Calculated properties

crystal & symmetry & method & absorption of a small sphere in water (400 to 700 nm) [μm²/μm³] & absorption of a small sphere in water (700 to 1350 nm) [μm²/μm³] \\
\hline
Ti$_3$MnPd$_2$Al$_3$ & P$\bar{6}$2m, No. 189 & DFT (r2SCAN) & 12 & 3.6 \\